Simulation summary

When CO2 in R-3c, #167 is calculated with MACE-MPA-0+D3(BJ) (machine-learned potential), the enthalpy of formation is -1.51 eV per atom. When BaRhBiO6 in P-31c is calculated with vdW-DF-C09 (remark: doubtful: it includes the strain energy of another functional's geometry), the enthalpy of formation is -1.42 eV per atom.